With r2SCAN with spin–orbit coupling + Boltzmann transport with a constant mean free path, we obtain for the lanthanum osmium germanide LaOsGe3 (I4mm) (r2SCAN structure) (remark: not checked against measurements) a relative resistivity change in a transverse magnetic field (orbital effect, averaged over three axes, B times mean free path of 100 T nm) of 0.61 %, a relative resistivity change in a transverse magnetic field (orbital effect, averaged over three axes, B times mean free path of 1000 T nm) of 24 %, an orbital Δρ/ρ (B ∥ I, three-axis average, Bℓ = 100 T nm) of 0.21 % and an orbital Δρ/ρ (B ∥ I, three-axis average, Bℓ = 1000 T nm) of 7.7 %.
Calculations on Hf2GaSb3 (P-4m2) (r2SCAN structure) with HSE06 + Boltzmann transport with a constant mean free path (remark: not checked against measurements) yield a relative resistivity change in a transverse magnetic field (orbital effect, averaged over three axes, B times mean free path of 100 T nm) of 0.99 %, a relative resistivity change in a transverse magnetic field (orbital effect, averaged over three axes, B times mean free path of 1000 T nm) of 48 %, an orbital Δρ/ρ (B ∥ I, three-axis average, Bℓ = 100 T nm) of 0.32 % and an orbital Δρ/ρ (B ∥ I, three-axis average, Bℓ = 1000 T nm) of 13 %.
With r2SCAN + Boltzmann transport with a constant mean free path, we obtain for the Mg-Ir compound Mg3Ir (P6_3/mmc) (r2SCAN structure) (remark: not checked against measurements) a relative resistivity change in a transverse magnetic field (orbital effect, averaged over three axes, B times mean free path of 100 T nm) of 1.2 %, a relative resistivity change in a transverse magnetic field (orbital effect, averaged over three axes, B times mean free path of 1000 T nm) of 29 %, an orbital Δρ/ρ (B ∥ I, three-axis average, Bℓ = 100 T nm) of 0.78 % and an orbital Δρ/ρ (B ∥ I, three-axis average, Bℓ = 1000 T nm) of 14 %.
Calculations on MnP-type platinum monogermanide (Pnma) (r2SCAN structure, axes b < a < c) with LAK + Boltzmann transport with a constant mean free path (remark: not checked against measurements) yield a relative resistivity change in a transverse magnetic field (orbital effect, averaged over three axes, B times mean free path of 100 T nm) of 1.2 %, a relative resistivity change in a transverse magnetic field (orbital effect, averaged over three axes, B times mean free path of 1000 T nm) of 36 %, an orbital Δρ/ρ (B ∥ I, three-axis average, Bℓ = 100 T nm) of 0.48 % and an orbital Δρ/ρ (B ∥ I, three-axis average, Bℓ = 1000 T nm) of 9.3 %.
Calculations on the magnesium nickel germanide MgNi6Ge6 (P6/mmm) (r2SCAN structure) with LAK + Boltzmann transport with a constant mean free path (remark: not checked against measurements) yield a relative resistivity change in a transverse magnetic field (orbital effect, averaged over three axes, B times mean free path of 100 T nm) of 3.0 %, a relative resistivity change in a transverse magnetic field (orbital effect, averaged over three axes, B times mean free path of 1000 T nm) of 69 %, an orbital Δρ/ρ (B ∥ I, three-axis average, Bℓ = 100 T nm) of 1.6 % and an orbital Δρ/ρ (B ∥ I, three-axis average, Bℓ = 1000 T nm) of 25 %.
With r2SCAN with spin–orbit coupling + Boltzmann transport with a constant mean free path, we obtain for A15 triniobium aluminide (Pm-3n) (r2SCAN structure) (remark: not checked against measurements; the lattice has imaginary phonons at 295 K in one or more functionals) a relative resistivity change in a transverse magnetic field (orbital effect, averaged over three axes, B times mean free path of 100 T nm) of 3.6 %, a relative resistivity change in a transverse magnetic field (orbital effect, averaged over three axes, B times mean free path of 1000 T nm) of 78 %, an orbital Δρ/ρ (B ∥ I, three-axis average, Bℓ = 100 T nm) of 1.2 % and an orbital Δρ/ρ (B ∥ I, three-axis average, Bℓ = 1000 T nm) of 15 %.
Calculations on the calcium nickel phosphide CaNi2P2 (I4/mmm) (r2SCAN structure) with HSE06 + Boltzmann transport with a constant mean free path (remark: not checked against measurements) yield a relative resistivity change in a transverse magnetic field (orbital effect, averaged over three axes, B times mean free path of 100 T nm) of 0.34 %, a relative resistivity change in a transverse magnetic field (orbital effect, averaged over three axes, B times mean free path of 1000 T nm) of 15 %, an orbital Δρ/ρ (B ∥ I, three-axis average, Bℓ = 100 T nm) of 0.17 % and an orbital Δρ/ρ (B ∥ I, three-axis average, Bℓ = 1000 T nm) of 9.5 %.
Calculations on yttrium tetraboride (P4/mbm) (r2SCAN structure) with HSE06 + Boltzmann transport with a constant mean free path (remark: not checked against measurements) yield a relative resistivity change in a transverse magnetic field (orbital effect, averaged over three axes, B times mean free path of 100 T nm) of 3.7 %, a relative resistivity change in a transverse magnetic field (orbital effect, averaged over three axes, B times mean free path of 1000 T nm) of 110 %, an orbital Δρ/ρ (B ∥ I, three-axis average, Bℓ = 100 T nm) of 1.7 % and an orbital Δρ/ρ (B ∥ I, three-axis average, Bℓ = 1000 T nm) of 24 %.
Calculations on Ti2Ni-type CoHf2 (r2SCAN structure) with HSE06 + Boltzmann transport with a constant mean free path (remark: not checked against measurements) yield a relative resistivity change in a transverse magnetic field (orbital effect, averaged over three axes, B times mean free path of 100 T nm) of 2.1 %, a relative resistivity change in a transverse magnetic field (orbital effect, averaged over three axes, B times mean free path of 1000 T nm) of 48 %, an orbital Δρ/ρ (B ∥ I, three-axis average, Bℓ = 100 T nm) of 0.42 % and an orbital Δρ/ρ (B ∥ I, three-axis average, Bℓ = 1000 T nm) of 4.5 %.
Calculations on the Ba-Ni-Al compound BaNi2Al9 (P6/mmm) (r2SCAN structure) with r2SCAN + Boltzmann transport with a constant mean free path (remark: not checked against measurements) yield a relative resistivity change in a transverse magnetic field (orbital effect, averaged over three axes, B times mean free path of 100 T nm) of 2.8 %, a relative resistivity change in a transverse magnetic field (orbital effect, averaged over three axes, B times mean free path of 1000 T nm) of 56 %, an orbital Δρ/ρ (B ∥ I, three-axis average, Bℓ = 100 T nm) of 1.4 % and an orbital Δρ/ρ (B ∥ I, three-axis average, Bℓ = 1000 T nm) of 21 %.
Calculations on Chevrel-phase Mo6YSe8 (r2SCAN structure) with HSE06 + Boltzmann transport with a constant mean free path (remark: not checked against measurements) yield a relative resistivity change in a transverse magnetic field (orbital effect, averaged over three axes, B times mean free path of 100 T nm) of 1.4 %, a relative resistivity change in a transverse magnetic field (orbital effect, averaged over three axes, B times mean free path of 1000 T nm) of 42 %, an orbital Δρ/ρ (B ∥ I, three-axis average, Bℓ = 100 T nm) of 0.69 % and an orbital Δρ/ρ (B ∥ I, three-axis average, Bℓ = 1000 T nm) of 27 %.
With r2SCAN with spin–orbit coupling + Boltzmann transport with a constant mean free path, we obtain for LaZn2 (Imma) (r2SCAN structure, axes a < c < b) (remark: not checked against measurements) a relative resistivity change in a transverse magnetic field (orbital effect, averaged over three axes, B times mean free path of 100 T nm) of 2.2 %, a relative resistivity change in a transverse magnetic field (orbital effect, averaged over three axes, B times mean free path of 1000 T nm) of 53 %, an orbital Δρ/ρ (B ∥ I, three-axis average, Bℓ = 100 T nm) of 1.2 % and an orbital Δρ/ρ (B ∥ I, three-axis average, Bℓ = 1000 T nm) of 28 %.
With HSE06 + Boltzmann transport with a constant mean free path, we obtain for SrIn (Fdd2) (r2SCAN structure, axes c < a < b) (remark: not checked against measurements; its Fermi surface is small, so slight doping could change this greatly) a relative resistivity change in a transverse magnetic field (orbital effect, averaged over three axes, B times mean free path of 100 T nm) of 4.2 %, a relative resistivity change in a transverse magnetic field (orbital effect, averaged over three axes, B times mean free path of 1000 T nm) of 150 %, an orbital Δρ/ρ (B ∥ I, three-axis average, Bℓ = 100 T nm) of 1.4 % and an orbital Δρ/ρ (B ∥ I, three-axis average, Bℓ = 1000 T nm) of 24 %.
Calculations on OsO2 (Pa-3) (r2SCAN structure) with r2SCAN with spin–orbit coupling + Boltzmann transport with a constant mean free path (remark: not checked against measurements) yield a relative resistivity change in a transverse magnetic field (orbital effect, averaged over three axes, B times mean free path of 100 T nm) of 1.5 %, a relative resistivity change in a transverse magnetic field (orbital effect, averaged over three axes, B times mean free path of 1000 T nm) of 50 %, an orbital Δρ/ρ (B ∥ I, three-axis average, Bℓ = 100 T nm) of 0.94 % and an orbital Δρ/ρ (B ∥ I, three-axis average, Bℓ = 1000 T nm) of 31 %.
Calculations on sodium thallide (P6_3/mmc) (r2SCAN structure) with r2SCAN with spin–orbit coupling + Boltzmann transport with a constant mean free path (remark: not checked against measurements; its Fermi surface is small, so slight doping could change this greatly) yield a relative resistivity change in a transverse magnetic field (orbital effect, averaged over three axes, B times mean free path of 100 T nm) of 6.5 %, a relative resistivity change in a transverse magnetic field (orbital effect, averaged over three axes, B times mean free path of 1000 T nm) of 270 %, an orbital Δρ/ρ (B ∥ I, three-axis average, Bℓ = 100 T nm) of 1.4 % and an orbital Δρ/ρ (B ∥ I, three-axis average, Bℓ = 1000 T nm) of 17 %.
With r2SCAN with spin–orbit coupling + Boltzmann transport with a constant mean free path, we obtain for the Pd-Pb compound Pd3Pb (Pm-3m) (r2SCAN structure) (remark: not checked against measurements) a relative resistivity change in a transverse magnetic field (orbital effect, averaged over three axes, B times mean free path of 100 T nm) of 2.6 %, a relative resistivity change in a transverse magnetic field (orbital effect, averaged over three axes, B times mean free path of 1000 T nm) of 130 %, an orbital Δρ/ρ (B ∥ I, three-axis average, Bℓ = 100 T nm) of 0.86 % and an orbital Δρ/ρ (B ∥ I, three-axis average, Bℓ = 1000 T nm) of 12 %.